First-principles data

According to DFT (r2SCAN), Pd$_3$Mg$_2$O$_8$ (space group C2/m) (temp. 600 K) has a frequency below which heat is carried (50%) of 78 cm-1 and a frequency below which heat is carried (90%) of 188 cm-1.
According to DFT (r2SCAN), Al$_2$CuO$_4$ (space group I4$_1$/amd) (temp. 300 K) has a frequency below which heat is carried (50%) of 114 cm-1 and a frequency below which heat is carried (90%) of 399 cm-1.
At the DFT (r2SCAN) level, Sr$_3$Ga$_3$Ge$_2$TaO$_{14}$ (space group P321) (temp. 600 K) shows a frequency below which heat is carried (50%) of 51 cm-1 and a frequency below which heat is carried (90%) of 321 cm-1.
According to DFT (r2SCAN), AlGa$_2$InO$_6$ (space group C2/c) (temp. 600 K) has a frequency below which heat is carried (50%) of 70 cm-1 and a frequency below which heat is carried (90%) of 174 cm-1.
According to r2SCAN+rVV10, SiSeS (space group Ima2) (temp. 300 K) has a frequency below which heat is carried (50%) of 58 cm-1 and a frequency below which heat is carried (90%) of 236 cm-1.
At the r2SCAN+U level, NiFeO$_5$P (space group Pnma) (temp. 300 K) shows a frequency below which heat is carried (50%) of 67 cm-1 and a frequency below which heat is carried (90%) of 199 cm-1.
According to DFT (r2SCAN), YP$_5$ (space group P2$_1$/m) (temp. 600 K) has a frequency below which heat is carried (50%) of 70 cm-1 and a frequency below which heat is carried (90%) of 153 cm-1.
According to r2SCAN+rVV10, CsErSiS4 (space group P212121) (at 300 K) has a frequency below which heat is carried (50%) of 41 cm-1 and a frequency below which heat is carried (90%) of 125 cm-1.
According to r2SCAN+rVV10, Zn$_3$HgSe$_4$ (space group Pmn2$_1$) (temp. 300 K) has a frequency below which heat is carried (50%) of 26 cm-1 and a frequency below which heat is carried (90%) of 100 cm-1.
At the r2SCAN+rVV10 level, CdHg$_2$S$_3$ (space group Cmc2$_1$) (temp. 300 K) shows a frequency below which heat is carried (50%) of 30 cm-1 and a frequency below which heat is carried (90%) of 101 cm-1.
According to DFT (r2SCAN), Mg2ZnRuO6 (space group R3) (at 300 K) has a frequency below which heat is carried (50%) of 63 cm-1 and a frequency below which heat is carried (90%) of 174 cm-1.
At the r2SCAN+rVV10 level, Bi$_2$Mg$_2$Sr (space group P-3m1) (temp. 600 K) shows a frequency below which heat is carried (50%) of 43 cm-1 and a frequency below which heat is carried (90%) of 74 cm-1.
At the r2SCAN+rVV10 level, C$_8$H$_{10}$O$_8$P$_2$U (space group P2$_1$/c) (temp. 300 K) shows a frequency below which heat is carried (50%) of 31 cm-1 and a frequency below which heat is carried (90%) of 164 cm-1.
At the DFT (r2SCAN) level, ZnAgPS$_4$ (space group I-4) (temp. 600 K) shows a frequency below which heat is carried (50%) of 24 cm-1 and a frequency below which heat is carried (90%) of 86 cm-1.
At the r2SCAN+rVV10 level, SbAsP$_2$ (space group Cm) (temp. 600 K) shows a frequency below which heat is carried (50%) of 51 cm-1 and a frequency below which heat is carried (90%) of 118 cm-1.
At the DFT (r2SCAN) level, WMn$_2$Se$_4$ (space group P1) (temp. 600 K) shows a frequency below which heat is carried (50%) of 29 cm-1 and a frequency below which heat is carried (90%) of 56 cm-1.
According to DFT (r2SCAN), arsenopyrite-type RuSbS (temp. 600 K) has a frequency below which heat is carried (50%) of 67 cm-1 and a frequency below which heat is carried (90%) of 131 cm-1.
According to DFT (r2SCAN), Sr$_3$BO$_3$As (space group P6$_3$/mmc) (temp. 600 K) has a frequency below which heat is carried (50%) of 58 cm-1 and a frequency below which heat is carried (90%) of 183 cm-1.
According to r2SCAN+U, GdVP$_2$O$_8$ (space group C2) (temp. 300 K) has a frequency below which heat is carried (50%) of 62 cm-1 and a frequency below which heat is carried (90%) of 307 cm-1.
According to DFT (r2SCAN), Sn3O4 (space group P42/mbc) (at 600 K) has a frequency below which heat is carried (50%) of 36 cm-1 and a frequency below which heat is carried (90%) of 180 cm-1.
At the DFT (r2SCAN) level, LaVO4 (space group P4/nbm) (at 300 K) shows a frequency below which heat is carried (50%) of 78 cm-1 and a frequency below which heat is carried (90%) of 289 cm-1.
According to r2SCAN+U, Cr$_2$AlInO$_6$ (space group R3) (temp. 600 K) has a frequency below which heat is carried (50%) of 81 cm-1 and a frequency below which heat is carried (90%) of 260 cm-1.
At the DFT (r2SCAN) level, ZrSi$_2$O$_6$ (space group C2/c) (temp. 600 K) shows a frequency below which heat is carried (50%) of 77 cm-1 and a frequency below which heat is carried (90%) of 434 cm-1.
According to DFT (r2SCAN), alpha-Na2S2 (space group P-62m) (at 300 K) has a frequency below which heat is carried (50%) of 65 cm-1 and a frequency below which heat is carried (90%) of 144 cm-1.